* Mg3Br5Cl, sheet: r²SCAN+D3(BJ) ionisation energy 7.72 eV
* Zn2SeTe (P3m1), (11-20) surface, 4.1 Å film: DFT (PBEsol) computed lowest direct bandgap 2.727 eV; vs expt.: bulk ZnSe0.5Te0.5 (alloy, F-43m): band gap 2.12 eV
* FePd (R-3m), (11-20) slab, 6.7 Å film: DFT (PBEsol) mean nearest-neighbor separation 2.543 Å, distance between the top and bottom atomic planes of the slab 5.350 Å, separation of the closest pair of atoms 2.439 Å
* pyrite CuS2, nickel-for-copper substitution (NiCu), 1 in 8: DFT (PBE) a 5.800 Å, average distance from the dopant site to its 6 nearest neighbors 2.354 Å, relative change in volume per atom -1.115 %
* SiC (Amm2), under +3% of biaxial strain in the (001) plane (on the ordered crystal's own axes): HSE06 hybrid DFT computed width of the largest electronic gap close to EF 1.085 eV, computed energy gap between occupied and unoccupied states 1.085 eV; vs expt.: unstrained SiC (hexagonal, P63mc): band gap 3.0 eV (293 K)
* perovskite AlNSc3, iron-for-aluminum substitution (FeAl), 1 in 7: SevenNet-l3i5 (machine-learned potential) energy of substitution 2.00 eV
* GaInO6Sc2 (Cm), nitrogen-for-oxygen substitution (NO) (next to 1 Ga), 1 in 18: HSEsol computed energy gap between occupied and unoccupied states 2.584 eV, total magnetic moment per cell 1 Bohr magnetons, highest spin magnetic moment among all atomic sites 0.616 Bohr magnetons
* Sr2HfSnO6 (I4/m), (100) surface, 8.5 Å film: r²SCAN+D3(BJ) ionisation energy 6.25 eV
* AlSn15Te16 (Im-3m): DFT-LDA computed energy gap between occupied and unoccupied states 0.000 eV
* karelianite (O3V2), (0001) slab, 4.7 Å film: DFT-LDA (remark: doubtful) spin polarization near the Fermi level 37.87 %
* As5Ga6P (P3m1), indium-for-gallium substitution (InGa) (site 1 of 6), 1 in 18: r2SCAN meta-GGA a 3.985 Å, cell length c 19.72 Å, average distance from the dopant site to its 4 nearest neighbors 2.571 Å, relative change in volume per atom 1.210 %
* CaO4Pd3 (Pm-3n), neutral missing calcium atom (VCa), 32-atom cell: RPBE D(E) averaged from about 0.4 eV below to about 0.4 eV above EF 0.304 states/eV per atom
* ordered AlP0.5As0.5 (R3m), (11-20) slab, 5.9 Å film: PBE+D3 ionisation energy 5.36 eV
* Si2TaTi (Immm): WC D(E) averaged from about 0.2 eV below to about 0.2 eV above EF 0.479 states/eV per atom, ⟨vF⟩ 5.441 10⁵ m/s
* PbCdHgSn2S5 (I4mm): PET-OMat-S (machine-learned potential) (remark: doubtful: the cell and its end members may not have kept one structure) alloy formation enthalpy from the I4/mmm parent compounds PbCd2Sn2S5 and PbHg2Sn2S5 -3.499 meV per atom
* ordered Ge0.4Si0.6 (C2/m), (001) slab, 16.0 Å film, hydrogen-capped: DFT (PBEsol) electron affinity χ 3.83 eV
* HSi3, two-dimensional crystal, with Br for the outermost H: r2SCAN meta-GGA electron affinity χ 4.42 eV
* rock salt BrLi: RPBE+D3 highest zone-center phonon frequency of the computed cell 201.9 cm⁻¹
* MoSSe (P-3m1), two-dimensional crystal, 1 layer: DFT (PBE) (remark: doubtful) electron affinity χ 4.39 eV
* Mo2Ta3W (Amm2): r2SCAN meta-GGA a 4.632 Å, cell length b 3.211 Å, cell length c 13.52 Å
* tetrataenite (FeNi), (110) slab, 7.0 Å film: DFT (PBEsol) D(E) averaged from about 0.2 eV below to about 0.2 eV above EF 1.079 states/eV per atom, spin polarization near the Fermi level -66.79 %, highest spin magnetic moment among all atomic sites 2.901 Bohr magnetons
* In4PAs2Sb (Cmmm), neutral P interstitial, 32-atom cell, from the pure elements: DFT (PBEsol) formation enthalpy 0.69 eV
* BiSbTe3, neutral Bi-on-Sb antisite in a sheet, 20-atom cell, from the pure elements: DFT (PBE) formation enthalpy -0.28 eV
* AgCdSb (F-43m), (110) slab, 11.6 Å film: DFT (PBE) computed energy band gap 0.00 eV
* half-Heusler MnNiSb (F-43m): DFT (PBE) (remark: doubtful: the average over energy may be far from the value at the Fermi level itself, and can even change the other way) spin polarization near the Fermi level 96.45 %
* CN3Zr4 (Pm-3m): DFT (PBEsol) D(E) averaged from about 0.4 eV below to about 0.4 eV above EF 0.285 states/eV per atom, alloy formation enthalpy from the Fm-3m parent compounds ZrN and ZrC -33.51 meV per atom
* MoTi (P2_1/m), (001) slab, 10.1 Å film: DFT (PBEsol) D(E) averaged from about 0.2 eV below to about 0.2 eV above EF 1.323 states/eV per atom
* CaSnTa2O7 (Imma): DFT (PBEsol) (remark: doubtful: the cell and its end members may not have kept one structure) alloy formation enthalpy from the Fd-3m parent compounds Ca2Ta2O7 and Sn2Ta2O7 -5.823 meV per atom
* ordered In0.5Ga0.5Sb (Cm), (010) slab, 8.6 Å film: DFT-LDA work function φ 4.57 eV
* SSe3 (P3_1), iodine-for-sulfur substitution (IS), 1 in 9: DFT (PBEsol) a 8.271 Å, cell length c 4.960 Å, average distance from the dopant site to its 2 nearest neighbors 2.878 Å, relative change in volume per atom 3.172 %
* Cr2O2Se2Zn (Cm): DFT (PBEsol) a 11.92 Å, cell length b 6.449 Å, cell length c 6.642 Å
* HfO14Y4Zr3 (R-3m): DFT (PBE) average volume per atom 13.3 Å3/atom